Calculated properties

a-InGaZnO (In:Ga:Zn = 2:3:1), In atom (bonded to 6 O and 1 H; to 6 O without the defect; 1.97 Å from the defect) at interstitial H (charge -1; as H on metal; nearest metals In at 1.9 Å, In at 2.0 Å, Ga at 3.0 Å, Ga at 3.2 Å and In at 3.4 Å) | DFT-r2SCAN (remark: not checked against measurements; a learned potential made the glass; the structure isn't a minimum in HSE06; usually not the lowest form at this charge; without the cell's charged background, about 0.2 eV higher per unit of positive charge; with the core hole its sign may differ) | initial-state In 1s binding-energy shift (relative to its element's mean in the defect-free film) 0.09 eV | initial-state In 1s binding-energy shift (relative to the same atom without the defect) 0.11 eV
a-InGaO (In:Ga = 2:1), In atom (neighbours O at 2.11, 2.14, 2.22, 2.25, 2.28 and 2.29 Å; nearest metal Ga at 3.14 Å; 2.23 Å from the defect) at an O vacancy (charge +2; the missing O was bonded to 2 In and 1 Ga; nearest metals In at 2.2 Å, In at 2.2 Å, Ga at 2.9 Å, In at 3.1 Å and Ga at 3.2 Å) | DFT-r2SCAN (remark: not checked against measurements; a learned potential made the glass; without the cell's charged background, about 0.2 eV higher per unit of positive charge; with the core hole its sign may differ) | initial-state In 1s binding-energy shift (relative to its element's mean in the defect-free film) 0.28 eV | initial-state In 1s binding-energy shift (relative to the same atom without the defect) 0.66 eV
amorphous form of In$_2$O$_3$, In atom (bonded to 6 O; 3.08 Å from the defect) at two interstitial H from a split H2 (charge 0; as one H on metal and a hydroxyl; the metals nearest to either H are In at 1.9 Å, In at 2.1 Å, In at 2.6 Å, In at 2.6 Å and In at 3.1 Å) | DFT-r2SCAN (remark: not checked against measurements; a learned potential made the glass; includes a lasting rearrangement of the glass; with the core hole its sign may differ) | initial-state In 1s binding-energy shift (relative to its element's mean in the defect-free film) -0.29 eV | initial-state In 1s binding-energy shift (relative to the same atom without the defect) -0.45 eV
a-InGaZnO (In:Ga:Zn = 3:1:1), In atom (bonded to 5 O; 2.75 Å from the defect) at an O vacancy (charge +2; the missing O was bonded to 3 In and 1 Zn; nearest metals In at 2.2 Å, In at 2.4 Å, Zn at 2.7 Å, In at 2.7 Å and Zn at 2.9 Å) | DFT-r2SCAN (remark: not checked against measurements; a learned potential made the glass; without the cell's charged background, about 0.2 eV higher per unit of positive charge; with the core hole its sign may differ) | initial-state In 1s binding-energy shift (relative to its element's mean in the defect-free film) 0.34 eV | initial-state In 1s binding-energy shift (relative to the same atom without the defect) 0.02 eV